## alpha-cristobalite SiO2 (101) surface carrying 4.9 × 10¹⁴ single silanols/cm², band of the O-H stretch of weakly hydrogen-bonded OH bonded to Si (the lower in wavenumber of 2 such; one mode per cell) at the reacting site before the step In-O-H* + HfCl4 → In-O-HfCl3* + HCl (earlier: InMe3 binds at O-H and loses Me as CH4, then H2O replaces the grafted group's Me with OH, releasing CH4 (twice)), A_cell = 1.6 nm²
r2SCAN+rVV10 results
remark: not checked against measurements
IR band intensity per simulation cell (electric field along the surface normal): 16 km/mol